Relaxed structures from a DFT study of a free-standing (111) film of 5 cation layers cut from non-polar orthorhombic (Pbcn) Hf0.5Zr0.5O2; indexed on a 4.9 × 5.7 × 5.2 Å cell, Hf and Zr in alternate planes, at -1.5% biaxial strain, bare

They can include metastable forms, forms that only their symmetry keeps from distorting, and reference structures, such as a clean host or a free molecule. Many lattices were held, and may come from another functional. Learned potentials proposed many of the starting structures, and made any amorphous part.

A bulk crystal (2 Hf, 8 O and 2 Zr atoms), relaxed in r2SCAN+rVV10 with the lattice of the film's plane held:
12
Lattice="7.0773 0 0 -3.3578 6.6295 0 3.3664 -1.9019 3.07" pbc="T T T"
O 3.033 2.455 0.316
O 5.95 2.307 0.649
O 1.029 0.153 0.764
Hf 4.479 3.722 1.333
O 4.205 -0.185 1.356
Hf 6.166 0.409 1.365
Zr 2.602 0.974 1.731
Zr 0.907 4.288 1.689
O 2.894 4.916 1.707
O 6.026 4.612 2.302
O 1.164 2.431 2.47
O 4.061 2.282 2.738

A film (10 Hf, 40 O and 10 Zr atoms), relaxed in r2SCAN+rVV10:
60
Lattice="7.0773 0 0 -3.3578 6.6295 0 0 0 28.2" pbc="T T F"
O 2.199 3.555 6.985
O 0.616 1.356 7.399
O 5.419 2.757 7.741
O -0.303 5.293 7.803
Hf 0.442 3.365 7.964
O 3.791 5.709 8.345
Hf 1.9 0.123 8.393
Zr 3.585 3.641 8.359
Zr 5.777 0.78 8.505
O 3.569 1.431 8.989
O 1.749 3.683 9.427
O -0.222 1.847 9.693
O 1.8 6.421 10.299
O 1.875 0.01 10.394
O 3.944 3.999 10.604
Hf 3.655 1.16 11.164
O 0.062 3.829 11.346
Hf 1.966 4.582 11.273
Zr -1.597 4.909 11.621
Zr 0.181 1.577 11.68
O 2.121 2.328 11.905
O 5.237 1.939 12.156
O 0.083 6.207 12.395
O -3.148 6.264 12.419
O 2.112 4.599 13.377
O -1.721 4.384 13.561
O 0.156 2.086 13.752
O 3.486 1.597 14.14
Hf 5.273 2.459 14.324
Zr 1.896 2.816 14.437
Hf 3.755 5.672 14.435
Zr 0.311 6.04 14.475
O 5.528 0.285 14.789
O -1.625 6.576 15.019
O 3.688 3.845 15.362
O 0.518 4.238 15.452
O 5.677 2.45 16.364
O 1.843 2.286 16.467
O 0.327 6.629 16.63
O 3.658 6.031 16.734
Hf 1.736 0.348 17.124
Zr 5.43 0.589 17.353
Hf 0.222 3.481 17.36
Zr 3.857 3.819 17.464
O -1.397 4.783 17.733
O 1.922 4.451 17.99
O 0.197 1.575 18.22
O 4.188 2.07 18.424
O 2.296 0.344 19.116
O 5.485 0.066 19.358
O 0.078 3.778 19.589
O 3.87 4.429 19.602
Hf 1.873 4.688 20.037
Zr -1.416 5.267 20.09
Hf 3.91 1.309 20.3
Zr 0.269 1.566 20.324
O 2.161 2.581 20.706
O 0.433 5.942 21.039
O 5.556 2.099 21.096
O -2.571 6.515 21.215

A film (10 Hf, 40 O and 10 Zr atoms), relaxed in r2SCAN+rVV10:
60
Lattice="7.0773 0 0 -3.3578 6.6295 0 0 0 28.3" pbc="T T F"
O 1.286 1.786 7.013
O 0.344 6.228 6.983
O 5.449 2.418 7.096
O 3.755 5.791 7.477
Hf 1.96 0.128 7.833
Zr 5.326 0.368 7.838
Hf 0.182 3.073 8.103
Zr 3.999 3.659 8.056
O 1.99 3.922 8.547
O -1.253 4.59 8.528
O 3.646 1.597 8.703
O -0.342 1.475 9.133
O 1.566 6.238 9.756
O 1.865 0.172 9.891
O 3.981 3.814 10.122
O 0.213 3.642 10.477
Hf 3.747 1.157 10.715
Hf 2.11 4.501 10.68
Zr -1.432 4.886 10.819
Zr 0.347 1.402 11.062
O 2.212 2.336 11.413
O 5.433 1.726 11.59
O 3.844 6.024 11.594
O -0.046 6.117 11.878
O -1.888 4.132 12.732
O 2.029 4.571 12.759
O 0.352 1.802 13.137
O 3.64 1.588 13.616
Hf 3.848 5.574 13.647
Hf 5.535 2.348 13.72
Zr 2.011 2.761 13.82
Zr 0.484 5.991 13.888
O 5.679 0.195 14.064
O -1.543 6.332 14.4
O 0.313 4.042 14.606
O 3.456 4.018 14.9
O 1.66 2.154 15.831
O 5.578 2.352 15.783
O 0.508 6.504 16.063
Hf 1.856 0.19 16.463
O 3.615 6.233 16.481
Hf 0.25 3.583 16.606
O -1.38 4.724 16.914
Zr 3.806 3.911 16.988
Zr 5.426 0.757 17.098
O 1.783 4.435 17.635
O 3.882 2.071 17.962
O -0.204 2.177 17.985
O 1.85 0.393 18.443
O 3.985 4.71 18.912
O 5.46 0.352 19.246
Hf 3.151 1.025 19.674
Hf 2.055 4.819 19.798
Zr 0.048 1.684 19.928
O 1.886 2.767 19.967
O 0.154 5.611 20.205
Zr -1.94 4.963 20.498
O -1.148 3.041 20.715
O 1.429 0.428 20.902
O 3.308 4.976 21.317

A film (10 Hf, 40 O and 10 Zr atoms), relaxed in r2SCAN+rVV10:
60
Lattice="7.0773 0 0 -3.3578 6.6295 0 0 0 28.4" pbc="T T F"
O 5.58 2.862 7.003
O 1.429 1.876 7.149
O 0.372 6.083 7.054
O 3.903 5.788 7.484
Hf 2.041 0.159 7.882
Hf 0.17 3.098 8.108
Zr 4.112 3.682 8.086
Zr 2.005 6.509 8.086
O 2.02 4.226 8.488
O 3.8 1.529 8.664
O -1.232 4.658 8.763
O -0.447 1.455 9.103
O 1.87 0.278 9.926
O 1.497 6.178 10.001
O 4.003 3.671 10.196
O 0.261 3.594 10.518
Hf 3.762 1.249 10.712
Hf 2.172 4.409 10.805
Zr -1.405 4.936 10.886
Zr 0.326 1.425 11.068
O 2.213 2.338 11.501
O 3.837 5.982 11.578
O 5.44 1.697 11.667
O -0.152 6.204 11.975
O -1.903 4.125 12.788
O 1.998 4.58 12.826
O 0.368 1.777 13.17
O 3.639 1.627 13.736
Hf 3.839 5.585 13.672
Hf 5.558 2.343 13.776
Zr 1.997 2.765 13.919
Zr 0.45 6.025 13.951
O 5.667 0.192 14.104
O -1.587 6.346 14.49
O 0.276 4.05 14.658
O 3.407 4.086 14.977
O 5.606 2.333 15.831
O 1.644 2.191 15.924
O 0.465 6.542 16.119
Hf 1.807 0.212 16.545
O 3.563 6.281 16.605
Hf 0.18 3.609 16.666
O -1.455 4.731 16.962
Zr 3.692 3.994 17.076
Zr 5.36 0.799 17.181
O 1.685 4.507 17.724
O 3.846 2.154 18.035
O -0.207 2.187 18.058
O 1.943 0.32 18.526
O 3.902 4.807 18.981
O 5.381 0.438 19.349
Hf 3.134 1.105 19.77
Hf 1.998 4.896 19.909
Zr -0.021 1.787 20.017
O 1.838 2.84 20.028
O 0.132 5.707 20.401
Zr -1.983 5.084 20.538
O -1.21 3.15 20.772
O 1.359 0.529 20.962
O 3.282 5.049 21.397

A film (10 Hf, 40 O and 10 Zr atoms), relaxed in r2SCAN+rVV10:
60
Lattice="7.0773 0 0 -3.3578 6.6295 0 0 0 28.3" pbc="T T F"
O 2.347 3.394 6.976
O 0.73 1.228 7.417
O -0.164 5.176 7.706
O 5.551 2.639 7.783
Hf 0.572 3.25 7.933
O 3.911 5.584 8.339
Zr 3.703 3.518 8.371
Hf -1.316 6.599 8.374
Zr 5.921 0.662 8.54
O 3.681 1.308 9.002
O 1.841 3.639 9.399
O -0.057 1.722 9.717
O 1.954 6.331 10.377
O -1.257 6.355 10.352
O 4.04 3.924 10.616
Hf 3.735 1.007 11.168
Hf 2.082 4.424 11.28
O 0.155 3.737 11.377
Zr 0.21 1.524 11.719
O 2.175 2.169 11.743
Zr -1.51 4.775 11.689
O 5.264 1.943 12.188
O 0.156 6.119 12.479
O -2.995 6.22 12.466
O 2.342 4.355 13.362
O -1.575 4.389 13.714
O 0.223 2.108 13.768
O 3.479 1.593 14.184
Hf 5.32 2.379 14.366
Hf 3.76 5.631 14.435
Zr 0.2 6.048 14.542
O 5.496 0.18 14.609
Zr 1.91 2.762 14.612
O 1.653 0.072 15.132
O 3.778 3.805 15.46
O 0.614 4.28 15.56
O 5.915 2.24 16.328
O 3.656 0.098 16.656
O 1.92 2.391 16.747
O 3.581 6.052 16.772
Hf 1.712 0.333 17.257
Hf 0.116 3.442 17.413
Zr 3.627 3.957 17.478
Zr 5.36 0.473 17.592
O -1.529 4.815 17.76
O 1.785 4.728 18.09
O 4.295 2.209 18.322
O 0.177 1.462 18.369
O 2.485 0.341 19.236
O -0.029 3.733 19.505
O 5.293 0.2 19.662
O 3.734 4.147 19.832
Hf 3.757 1.897 20.201
Hf 1.676 4.686 20.183
Zr -1.455 5.283 20.253
Zr 0.018 1.595 20.442
O 1.899 2.623 20.832
O 5.4 2.329 21.228
O -2.743 6.506 21.196
O 0.214 5.473 21.324

A film (10 Hf, 40 O and 10 Zr atoms), relaxed in r2SCAN+rVV10:
60
Lattice="7.0773 0 0 -3.3578 6.6295 0 0 0 27.7" pbc="T T F"
O 0.832 2.059 7.017
O 3.034 0.134 7.233
O 4.968 2.63 7.182
O 3.131 5.966 7.43
Hf 1.147 0.342 7.94
Zr 4.757 0.661 7.958
Hf -0.321 3.219 8.182
Zr 3.497 3.911 8.2
O -1.735 4.82 8.564
O 1.49 4.019 8.682
O -0.494 1.429 9.105
O 3.731 2.18 9.291
O 1.077 6.411 9.772
O 1.655 0.418 9.98
O 3.368 4.78 10.16
O -0.36 3.64 10.397
Hf 1.435 4.673 10.761
Zr -1.854 5.076 10.86
Hf 3.419 1.171 11.023
Zr 0.103 1.587 11.124
O 1.938 2.623 11.443
O 5.267 1.479 11.744
O -0.09 5.822 11.882
O -2.777 6.573 12.219
O 4.719 4.065 12.571
O 2.044 4.83 12.832
O -0.015 2.637 13.066
O 3.325 1.414 13.283
Hf 5.161 2.41 13.696
Zr 1.857 2.868 13.738
Hf 3.804 5.525 13.896
Zr 0.496 5.983 13.937
O 5.709 0.369 14.322
O -1.41 5.807 14.583
O 3.649 3.576 14.785
O 0.965 4.36 15.099
O 1.381 1.845 15.448
O -1.294 2.584 15.732
O 3.742 0.36 15.892
O 3.737 5.79 16.162
Hf 1.841 0.174 16.519
Zr 5.604 0.594 16.602
Hf 0.439 3.301 16.773
Zr 4.234 3.729 16.863
O -1.029 4.767 17.212
O 2.29 3.658 17.469
O 0.327 1.345 17.648
O 4.622 2.026 17.897
O 1.939 6.245 18.357
O 2.475 0.333 18.527
O 0.332 3.572 19.037
O 4.156 4.471 18.952
Hf 2.16 4.469 19.399
Zr -1.079 5.163 19.478
Hf 4.276 1.074 19.651
Zr 0.805 1.423 19.729
O 2.585 2.458 20.17
O 5.984 1.636 20.41
O 0.759 5.745 20.449
O -2.151 6.372 20.683

A film (10 Hf, 40 O and 10 Zr atoms), relaxed in r2SCAN+rVV10:
60
Lattice="7.0773 0 0 -3.3578 6.6295 0 0 0 27.6" pbc="T T F"
O 1.173 2.052 7
O 5.204 2.526 7.128
O -0.069 6.525 7.165
O 3.406 5.944 7.388
Hf 1.432 0.295 7.881
Zr 4.985 0.557 7.894
Hf -0.086 3.202 8.092
Zr 3.674 3.798 8.129
O -1.587 4.711 8.526
O 1.663 4.149 8.57
O -0.282 1.445 9.017
O 3.65 1.938 9.018
O 1.483 6.461 9.825
O 1.785 0.278 9.942
O 3.589 4.32 10.171
O -0.125 3.661 10.347
Hf 1.639 4.647 10.698
Zr -1.709 4.996 10.812
Hf 3.552 1.175 10.915
Zr 0.178 1.512 11.054
O 1.987 2.501 11.385
O 5.299 1.875 11.551
O 0.048 5.9 11.791
O -3.055 6.335 11.923
O -1.9 4.237 12.748
O 2.073 4.685 12.802
O 0.133 2.133 13.141
O 3.47 1.48 13.244
Hf 5.256 2.426 13.65
Zr 1.899 2.805 13.725
Hf 3.823 5.566 13.821
Zr 0.443 5.947 13.884
O 5.611 0.28 14.241
O -1.511 6.327 14.409
O 3.696 3.686 14.715
O 0.598 4.186 14.85
O 1.755 2.087 15.676
O 5.717 2.465 15.728
O 0.403 6.598 15.988
O 3.736 5.892 16.105
Hf 1.808 0.238 16.487
Zr 5.529 0.56 16.635
Hf 0.345 3.36 16.732
Zr 4.061 3.736 16.829
O -1.23 4.728 17.135
O 2.095 4.159 17.352
O 0.266 1.456 17.588
O 4.293 1.972 17.775
O 2.347 0.294 18.509
O 2.119 6.498 18.585
O 0.217 3.667 18.961
O 4.023 4.335 18.96
Hf 2.019 4.571 19.375
Zr -1.271 5.175 19.464
Hf 4.09 1.169 19.641
Zr 0.525 1.464 19.69
O 2.334 2.478 20.101
O 5.751 1.91 20.406
O 0.568 5.829 20.408
O -2.448 6.386 20.6
